O6Pa2Pb [I4/mmm] | r2SCAN meta-GGA | bulk modulus 180 GPa
LiMgOF [P4/nmm] | r2SCAN meta-GGA | bulk modulus 118 GPa
HfTaCuGeSi2S [P4/nmm] | r2SCAN meta-GGA | bulk modulus 157 GPa
Co8S13Se3 [Pm] | r2SCAN meta-GGA | bulk modulus 114 GPa
Bi2NiO6 [P-31m] | r2SCAN+U | bulk modulus 127 GPa
As2MgSe2Sr3Zn [R3m] | r2SCAN+rVV10 | bulk modulus 52 GPa
AlO6V3 [R-3] | r2SCAN meta-GGA | bulk modulus 212 GPa
GeSi6C7 [R3] | r2SCAN meta-GGA | bulk modulus 222 GPa